DFT results

| formula | symmetry | case | method | remark | result |
|---|---|---|---|---|---|
| YScS$_{3}$ | Cmcm | - | AM05 | doubtful: it includes the strain energy of another functional's geometry | formation energy -2.09 eV/atom |
| ScTeI | - | S-on-Te substitution in a sheet, 1 of 12 replaced | LDA | doubtful | ionization energy 5.50 eV |